Calculated properties

Calculations on silver-doped Hf0.5Zr0.5O2 in the polar Pca2_1 phase, Ag on 6.25% of cation sites with compensating V_O on 4.69% of O sites (0 GPa, Hf15Zr15Ag2O61 quasirandom supercell, single configuration) with r2SCAN+rVV10 yield an effective coordination number of Ag of 4.6, an average length of bonds to Ag of 2.375 Å, an effective coordination number of Hf of 6.5, an average length of bonds to Hf of 2.117 Å, an effective coordination number of Zr of 6.5 and an average length of bonds to Zr of 2.139 Å.